niobium(IV) oxide (I4₁/a, #88) by r2SCAN -> nearest neighbours (Nb–O) 1.92 Å
SrFe₂Ge₂ (C2/m, #12) by r2SCAN -> mean Bader basin volume (Sr) 17.8 Å³, mean Bader basin volume (Fe) 14.7 Å³, mean Bader basin volume (Ge) 23.1 Å³